Calculations on BaB4O7 (Pmn2_1) with r²SCAN (remark: signs depend on the cell's orientation) yield a piezoelectric stress coefficient (e15) of -0.19 C/m², a piezoelectric stress coefficient (e24) of -0.09 C/m², a piezoelectric stress coefficient (e31) of -0.43 C/m², a piezoelectric stress coefficient (e32) of -0.72 C/m² and a piezoelectric stress coefficient (e33) of 0.41 C/m².
Calculations on GdY7O12 (I2_12_12_1) with r2SCAN and HSE06 (remark: signs depend on the cell's orientation) yield a piezoelectric stress coefficient (e14) of 0.00 C/m², a piezoelectric stress coefficient (e25) of 0.00 C/m² and a piezoelectric stress coefficient (e36) of 0.01 C/m².
With r2SCAN and PBEsol+U, we obtain for AgCrHfS4 (Cm) (remark: signs depend on the cell's orientation) a piezoelectric stress coefficient (e11) of 0.06 C/m², a piezoelectric stress coefficient (e12) of -0.04 C/m², a piezoelectric stress coefficient (e13) of 0.04 C/m², a piezoelectric stress coefficient (e15) of -0.09 C/m², a piezoelectric stress coefficient (e24) of 0.03 C/m² and a piezoelectric stress coefficient (e26) of 0.62 C/m².
With r2SCAN+U and HSE06, we obtain for LiVP2O7 (P2_1) (remark: signs depend on the cell's orientation) a piezoelectric stress coefficient (e14) of 0.03 C/m², a piezoelectric stress coefficient (e16) of 0.08 C/m², a piezoelectric stress coefficient (e21) of 0.24 C/m², a piezoelectric stress coefficient (e22) of 0.20 C/m², a piezoelectric stress coefficient (e23) of 0.31 C/m² and a piezoelectric stress coefficient (e25) of 0.02 C/m².
Calculations on betaII-Li3VO4 with r²SCAN (remark: signs depend on the cell's orientation) yield a piezoelectric stress coefficient (e15) of 0.15 C/m², a piezoelectric stress coefficient (e24) of 0.18 C/m², a piezoelectric stress coefficient (e31) of 0.33 C/m², a piezoelectric stress coefficient (e32) of 0.29 C/m² and a piezoelectric stress coefficient (e33) of -0.72 C/m².
With r²SCAN, we obtain for orthorhombic MgSiN2 (remark: signs depend on the cell's orientation) a piezoelectric stress coefficient (e15) of -0.44 C/m², a piezoelectric stress coefficient (e24) of -0.30 C/m², a piezoelectric stress coefficient (e31) of -0.57 C/m², a piezoelectric stress coefficient (e32) of -0.79 C/m² and a piezoelectric stress coefficient (e33) of 1.43 C/m².
Calculations on V5O12 (C2) with r2SCAN+U and HSE06 (remark: signs depend on the cell's orientation) yield a piezoelectric stress coefficient (e14) of 0.18 C/m², a piezoelectric stress coefficient (e16) of -0.09 C/m², a piezoelectric stress coefficient (e21) of 0.22 C/m², a piezoelectric stress coefficient (e22) of -0.55 C/m², a piezoelectric stress coefficient (e23) of -0.37 C/m² and a piezoelectric stress coefficient (e25) of 0.05 C/m².
Calculations on Sc2Ti4O9 (Cc) with r2SCAN+U and HSE06 (remark: signs depend on the cell's orientation) yield a piezoelectric stress coefficient (e11) of 0.36 C/m², a piezoelectric stress coefficient (e12) of 0.25 C/m², a piezoelectric stress coefficient (e13) of 0.11 C/m², a piezoelectric stress coefficient (e15) of 0.36 C/m², a piezoelectric stress coefficient (e24) of -0.14 C/m² and a piezoelectric stress coefficient (e26) of 0.05 C/m².